Computed values

Compound & Method & Spin magnetic moment μ_S on the palladium atom [Bohr magnetons] \\
\hline
Pd & PBE & 0.00 \\